- dissociation of adsorbed Mo(NH2)I3 into adsorbed Mo(NH)I3 and H on Mo/N-terminated β-Mo2N(001): rev-vdW-DF2 (remark: this method missed its lab check; the program warned about an electronic state; close to its periodic image, so may depend on the cell's size) activation energy from the adsorbed reactant 1.46 eV
- the reaction CHNH2* → CHNH* + H* on Cu(111): r²SCAN+rVV10//rev-vdW-DF2 (remark: the same calculation in rev-vdW-DF2 missed its lab check) activation energy from the adsorbed reactant 1.12 eV
- decomposition of surface-bound Al(C2H5)Cl to surface-bound AlCl and C2H5 on aluminum-terminated RuAl(100): RPBE//rev-vdW-DF2 activation energy from the adsorbed reactant 0.78 eV
- the reaction CHCHCHC* → CCHCHC* + H* on Ru(0001): RPBE//rev-vdW-DF2 activation energy from the adsorbed reactant 0.33 eV
- dissociation of adsorbed NH3 into adsorbed NH2 and H on the Al/Ni-terminated NiAl(110) surface: optB88-vdW//rev-vdW-DF2 (remark: the same calculation in rev-vdW-DF2 missed its lab check) activation energy from the adsorbed reactant 1.14 eV, transition-state energy relative to the gas-phase reactant 0.25 eV
- the reaction SiH2CH2CHCH2* → CH2CHCH2* + SiH2* on Ni-terminated δ-Ni2Si(100) (axes b < a < c): RPBE//rev-vdW-DF2 activation energy from the adsorbed reactant 1.20 eV
- H-transfer step from adsorbed BHCl to the Mo(110) surface, BHCl* → BCl* + H*: r²SCAN+rVV10//rev-vdW-DF2 (remark: the same calculation in rev-vdW-DF2 missed its lab check) activation energy from the adsorbed reactant 0.23 eV
- dissociation of adsorbed SiHCH2CHCH2 into adsorbed SiCH2CHCH2 and H on the Ni/Si-terminated NiSi(111) surface: optB88-vdW//rev-vdW-DF2 (remark: the same calculation in rev-vdW-DF2 missed its lab check; the surface itself rearranges; the saddle is mainly another motion than the bond's breaking) activation energy from the adsorbed reactant 0.81 eV
- the reaction CHC* → CH* + C* on Si-terminated C54-TiSi2(111): r²SCAN+rVV10//rev-vdW-DF2 (remark: the same calculation in rev-vdW-DF2 missed its lab check; the surface itself rearranges) activation energy from the adsorbed reactant 0.85 eV
- SiBr2N(CH3)2* → SiBrN(CH3)2* + Br* on the Si-terminated (10-11) surface of hexagonal MoSi2: r²SCAN+rVV10//rev-vdW-DF2 (remark: the same calculation in rev-vdW-DF2 missed its lab check) activation energy from the adsorbed reactant 0.18 eV
- Cl atom transfer from adsorbed SiCl3I to the Si-terminated Mo3Si(110) surface, leaving SiCl2I*: rev-vdW-DF2 (remark: this method missed its lab check; an adsorbed state has a lower form, perhaps behind a barrier; DFT didn't follow the whole path) activation energy from the adsorbed reactant 0.09 eV
- the reaction HN(CH3)2* → N(CH3)2* + H* on W(110): optB88-vdW//rev-vdW-DF2 (remark: the same calculation in rev-vdW-DF2 missed its lab check) activation energy from the adsorbed reactant 0.87 eV, transition-state energy relative to the gas-phase reactant -0.56 eV
- SiH2Cl* -> SiH2* + Cl* on IrSi(011) with Si termination, in the b < a < c setting: rev-vdW-DF2 (remark: this method missed its lab check) activation energy from the adsorbed reactant 0.13 eV
- reaction SiF* → F* + Si* on Si-terminated MnP-type RhSi(011) (axes b < a < c): r²SCAN+rVV10//rev-vdW-DF2 (remark: the same calculation in rev-vdW-DF2 missed its lab check) activation energy from the adsorbed reactant 0.78 eV
- reaction Sc(acac)2* → Sc(acac)* + acac* on Al/Sc-terminated Al3Sc(111), acac: acetylacetonate: rev-vdW-DF2 (remark: this method missed its lab check; an earlier saddle may be higher) activation energy from the adsorbed reactant 0.76 eV
- CHNH2* → NH2* + CH* on TaN(10-11) (ε phase, N-term.): optB88-vdW//rev-vdW-DF2 (remark: the same calculation in rev-vdW-DF2 missed its lab check) activation energy from the adsorbed reactant 0.39 eV
- H atom transfer from adsorbed NH3 to the Al-terminated Al3Ta(110) surface, leaving NH2*: optB88-vdW//rev-vdW-DF2 (remark: the same calculation in rev-vdW-DF2 missed its lab check) activation energy from the adsorbed reactant 1.19 eV, transition-state energy relative to the gas-phase reactant 0.33 eV
- Br atom transfer from adsorbed SiBrCl2 to the Si-terminated TaSi2(10-12) surface, leaving SiCl2*: RPBE//rev-vdW-DF2 activation energy from the adsorbed reactant 0.18 eV
- reaction CH3C(C)C(CH)CH3* → CH3C(C)C(C)CH3* + H* on Ru/Si-terminated CsCl-type RuSi(110): rev-vdW-DF2 (remark: this method missed its lab check) activation energy from the adsorbed reactant 0.35 eV
- CH3CHCH* -> CH2CHCH* + H* on PtSi(011) with Si termination, in the b < a < c setting: RPBE//rev-vdW-DF2 activation energy from the adsorbed reactant 1.03 eV
- the reaction NH2* → NH* + H* on Co/Si-terminated CoSi2(110): RPBE//rev-vdW-DF2 activation energy from the adsorbed reactant 1.22 eV
- splitting of Ti(CH3)I3* into TiI3* and CH3* on Al-terminated γ-TiAl(110): RPBE//rev-vdW-DF2 (remark: may include the slab's own magnetism) activation energy from the adsorbed reactant 0.44 eV
- elementary step CO* -> C* + O* on the Ir(211) surface: r²SCAN+rVV10//rev-vdW-DF2 (remark: the same calculation in rev-vdW-DF2 missed its lab check) activation energy from the adsorbed reactant 2.10 eV, transition-state energy relative to the gas-phase reactant -0.62 eV
- the reaction CH3CH* → CH2CH* + H* on Rh(211): r²SCAN+rVV10//rev-vdW-DF2 (remark: the same calculation in rev-vdW-DF2 missed its lab check; the slab's lower magnetic state isn't used) activation energy from the adsorbed reactant 0.29 eV
- dissociation of adsorbed SiH3Cl into adsorbed SiH3 and Cl on the Co/Si-terminated CoSi(100) surface: optB88-vdW//rev-vdW-DF2 (remark: the same calculation in rev-vdW-DF2 missed its lab check; it probably has a faster way to split) activation energy from the adsorbed reactant 0.38 eV, transition-state energy relative to the gas-phase reactant -1.11 eV
- reaction AlH(dmap)* → AlH* + dmap* on Al-terminated θ-CuAl2(001), dmap: 1-dimethylamino-2-propoxide: rev-vdW-DF2 (remark: this method missed its lab check; DFT didn't follow the whole path) activation energy from the adsorbed reactant 1.18 eV
- bond scission step c-[CCCHCHCH]* → c-[CCCCHCH]* + H* on the Sc/Si termination of ScSi(010) (lattice constants c < a < b): RPBE//rev-vdW-DF2 (remark: the barrier may be too low, as DFT didn't follow the whole path) activation energy from the adsorbed reactant 1.43 eV
- the reaction SiClI* → SiCl* + I* on Si-terminated ZrSi2(021) (axes c < a < b): r²SCAN+rVV10//rev-vdW-DF2 (remark: the same calculation in rev-vdW-DF2 missed its lab check) activation energy from the adsorbed reactant 0.21 eV
- cyclo[CH(SiH)CHCHCHCH]* → Cp(ads) + SiH* on the Si-terminated (111) surface of NiSi2: r²SCAN+rVV10//rev-vdW-DF2 (remark: the same calculation in rev-vdW-DF2 missed its lab check) activation energy from the adsorbed reactant 0.54 eV